Calculated properties

We ran HSE06 ΔSCF on r2SCAN+rVV10 geometries on an N atom (in C2H6N; bonded to 2 C, and to Ga of the surface) of reacted Ti(NMe2)4 (split into C6H18N3Ti (on O and Zn) and C2H6N (on Ga)) on bare amorphous InGaZnO4 (coverage 0.86 per nm²) (remark: not checked against measurements; one small patch, and a learned potential made the glass; other products may be lower) and found that its N 1s core-level shift with respect to N bound to 2 C and Ti in gaseous Ti(NMe2)4 is 0.87 eV. We ran r2SCAN ΔSCF on HSE06 geometries on an N atom (bonded to 1 H at 1.03 Å and 3 Si at 1.81 to 2.06 Å; 4.8 Å from the defect's centre; 3.2 Å into the amorphous Si3N4 from the interface) at an N vacancy (charge +1; 5.8 Å into the amorphous Si3N4 from the interface) in a stack of SiO2/Si3N4 interface (remark: atoms' shifts narrowly missed their lab check; one small model of the interface; atoms move off their sites) and found that its N 1s CLS vs. the same atom with the defect absent is 2.09 eV. We ran r2SCAN ΔSCF on r2SCAN+rVV10 geometries on an N atom (in C11H22HfN3; bonded to 2 C and Hf, and to Ru of the surface) of reacted HfCp(NMe2)3 (split into C11H22HfN3 (on Al and Ru) and H (on Ru)) on pristine RuAl (110) facet (at a coverage of 1.00/nm²) (remark: not checked against measurements; other products may be lower) and found that its N 1s core-level shift (CLS) referenced to N with 2 C and one Hf as bonded neighbors in the free CpHf(NMe2)3 molecule, corrected by adding the work function of the adsorbate-free surface is 0.27 eV, its initial-state part of the N 1s shift (relative to N bonded to 2 C and Hf in gaseous HfCp(NMe2)3, after adding the adsorbate-free surface's work function) is 2.38 eV and its final-state (screening) part of the N 1s shift (relative to N bonded to 2 C and Hf in gaseous HfCp(NMe2)3, after adding the adsorbate-free surface's work function) is -2.11 eV. We ran PBEsol ΔSCF on r2SCAN+rVV10 geometries on an N atom (bonded to 2 C and Si, and to Si of the surface) of intact adsorbed SiH3(NiPr2) on dried a-SiO2 slab with a free OH coverage of 1.4 nm⁻² and strained Si exposed at the surface (at a coverage of 0.69/nm²) (remark: not checked against measurements; one small patch, and a learned potential made the glass; the surface is metastable, as it has a lower form; at best metastable, as a reacted form is lower) and found that its N 1s binding energy shift relative to N bonded to 2 C and Si in gas-phase SiH3(NiPr2) is 1.98 eV. When an N atom (bonded to 3 Si at 1.75 to 1.78 Å; 3.4 Å from the defect's centre; 2.1 Å into the amorphous SiO2 from the interface) at a Si dangling bond (backed by three Si, a centre of the Pb family) (charge 0; spin moment 1 μB; 1.0 Å into the Si from the interface) in a stack of nitrided SiO2 film on the Si(001) substrate is calculated with PBEsol ΔSCF on HSE06 geometries (remark: atoms' shifts narrowly missed their lab check; one small model of the interface; the mean of any spin-split line), the N 1s CLS vs. the same atom with the defect absent is -0.01 eV. We ran r2SCAN ΔSCF on the B(Ga)–F(N) complex in wurtzite GaN (space group P6_3mc) (charge 0, atom: N with 1 B at 1.61 Å and 3 Ga at 1.95 to 2.01 Å, 1.6 Å from the defect) (remark: such values missed their lab check) and found that its N 1s BE shift vs. pristine crystal is 0.22 eV, its initial-state N 1s binding-energy shift with respect to the pristine crystal is 0.12 eV and its final-state term of the N 1s CLS (referenced to the defect-free bulk) is 0.10 eV. We ran r2SCAN ΔSCF on r2SCAN+rVV10 geometries on an N atom (in H6HfN3; bonded to 2 H and Hf; accepting an H bond from N; one of 3 alike) of the adsorbed product of the step N-HfCl(NH2)2* + NH3 → N-Hf(NH2)3* + HCl (earlier: HfCl4 binds at N-H and loses Cl as HCl, then NH3 replaces the grafted group's Cl with NH2, releasing HCl (twice)) on β-Si3N4(0001) surface with 6.0 NH2 and 6.0 NH groups per nm² (at a coverage of 0.67/nm²) (remark: not checked against measurements; the product may have lower forms) and found that its N 1s BE shift from N with 3 bonded H neighbors in NH3 vapor is -4.36 eV, its N 1s initial-state shift vs. N bound to 3 H in NH3(g) is -1.76 eV and its core-hole screening part of the N 1s CLS relative to N coordinated to 3 H in an isolated NH3 molecule is -2.60 eV. We ran RPBE ΔSCF on r2SCAN+rVV10 geometries on an N atom (bonded to H and 2 C, and to Si of the surface) of intact adsorbed HNEt2 on clean NiSi(010) surface (indexed in Pnma with b as the shortest axis) (at a coverage of 0.89/nm²) (remark: not checked against measurements; the thin slab distorts; the surface is metastable, as it has a lower form) and found that its core-level N 1s binding-energy shift (relative to N bonded to H and 2 C in gaseous HNEt2, after adding the adsorbate-free surface's work function) is 0.83 eV.